Cs2Se3 [Cmc2_1, #36] was studied in PW91, where its mean electron effective mass equals 0.54 electron masses.
B on the C site in Hf2CSi [Imm2, #44] (1 in 8) was studied in r2SCAN, where its lattice constant a equals 3.126 Å, its lattice constant b equals 7.554 Å, its lattice constant c equals 4.960 Å, its mean distance from the doped site to its 2 nearest neighbours equals 2.076 Å and its change in volume per atom equals 0.821 %.
TaHfS2Te2 [P2/m, #10] was studied in PBE+D3(BJ), where its volume equals 23.4 Å³ per atom.
Within PBE, Sc on the Ta site in NbTaC2 [P3m1, #156] (1 in 9) is found to have a lattice constant a of 3.068 Å, a lattice constant c of 5.748 Å, a mean distance from the doped site to its 6 nearest neighbours of 2.370 Å and a change in volume per atom of 0.712 %.